{"compound": "amorphous In-Ga oxide (In:Ga = 1:1)", "system": "Ga atom (with a share of the trapped electrons; neighbours O at 1.86, 1.87 and 1.91 Å; nearest metal In at 2.60 Å; 4.75 Å from the defect) at interstitial H (charge -1; as a hydroxyl; nearest metals In at 2.4 Å, Ga at 2.6 Å, In at 2.8 Å, Ga at 3.1 Å and Ga at 3.3 Å)", "method": "r2SCAN", "remark": "such values missed their lab check; a learned potential made the glass; metals trap two of the electrons, and in HSE06 such forms are almost never as stable as charge +1", "⁷¹Ga QCC (C_Q) [MHz]": -8.5, "EFG asymmetry parameter η": 0.52}
{"compound": "zinc-blende CdTe", "space_group": "F-43m", "system": "Sn on Cd's site, in its lowest form at each charge", "method": "HSE06", "remark": "not checked against measurements", "diagonal component of the isotropic elastic dipole tensor, P11 = P22 = P33 (charge state +1, EF at VBM, positive for lattice expansion) [eV]": 4.1}
{"compound": "amorphous oxide with a metal composition of In:Ga:Zn = 1:3:6", "system": "O atom (bonded to 1 In, 1 Ga and 1 Zn at 1.84 to 2.12 Å) (the higher in coupling of 2 such), pristine, quenched model 5", "method": "HSE06 on r²SCAN geometries", "remark": "such values missed their lab check; a learned potential made the glass", "C_Q(¹⁷O) [MHz]": 5.37}
{"compound": "antipolar orthorhombic Hf0.5Zr0.5O2 (Pbca) with 6.25% of the cations replaced by Al and 3.12% of the anions by H", "system": "no applied stress, one SQS realization with cell contents Hf15Zr15Al2O62H2", "method": "r²SCAN+rVV10", "cell volume divided by the number of cation sites [Å³]": 32.68}
{"compound": "oxidation of the Si–Si bond in the silicon cluster model SiH2F-SiH3 by ClO⁻ in aqueous solution", "system": "stepwise oxidative pathway, 1 M etchant, 3 added explicit waters", "method": "r²SCAN-D4/SMD//B3LYP-D4", "remark": "this method missed its lab check; the change with temperature is unreliable; rough, as its top isn't a saddle; only the oxidant's O transfer was searched, and its Cl transfer may be much faster", "per-bond log10 TST rate (rate in s⁻¹) for 1 M etchant at T = 80 °C": 5.7}
{"compound": "Mg diffusion along the Σ11 (113)[1-10] symmetric tilt grain boundary in fcc Ir", "method": "RPBE", "remark": "the same calculation in r2SCAN missed its lab check", "ΔE for moving the solute from its most stable bulk Ir site to the segregation site (negative = downhill) [eV]": -0.23}
{"compound": "CdTe (space group F-43m) doped with 2.3×10²⁰ cm⁻³ Cl occupying 1.56% of the Te sublattice", "system": "periodically arranged neutral impurities, cell dimensions from r2SCAN+rVV10 for the undoped crystal, no spin-orbit interaction", "method": "TASK on r²SCAN geometries", "remark": "the same calculation in HSE06 missed its lab check", "Moss–Burstein shift from rigid-band filling of the pure host to the same electron concentration [eV]": 0.731, "Drude effective mass of the dopant-free host with as many conduction electrons, modelled with rigid bands [m_0]": 0.298, "unscreened Drude plasma frequency of the pure host with equivalent rigid-band electron doping [eV]": 1.02}
{"compound": "perovskite SrZrO3:Hf (2 Hf_Zr per 8 f.u.)", "system": "SQS, no configurational averaging, zero stress, space group: P21/m", "method": "HSE06 on r²SCAN+rVV10 geometries", "remark": "not checked against measurements", "computed Eg [eV]": 5.43}